DFT results

| Crystal | Symmetry | System | Method | Remark | net magnetization [Bohr magnetons per atom] |
|---|---|---|---|---|---|
| W2Mo2Co(010) surface | Cm | 6.3 Å slab | DFT (PBEsol) | - | 0.17 |
| LaYFe2CGe2(010) surface | Cm | 8.0 Å slab | DFT (PBEsol) | - | 0.14 |
| Cr2GaC | R3m | (11-20) surface, 8.5 Å film | DFT (PBEsol) | - | 0.38 |
| MgCrO3 | R-3 | - | HSEsol | - | 0.40 |
| GdCu4Ga | F-43m | - | DFT (PBEsol) | - | 1.17 |
| Sc6MnAs2 | - | (10-10) surface slab, ~12 Å thick, indexed on the ordered crystal's axes, outermost Sc replaced by Ti | r2SCAN meta-GGA | - | 0.06 |
| NaCl-type NpTe(110) surface | - | 10.8 Å slab | HSE06 hybrid DFT | - | 2.26 |
| TiTa4Mn5(110) surface | P4/mmm | 8.5 Å slab | r2SCAN meta-GGA | doubtful | 0.50 |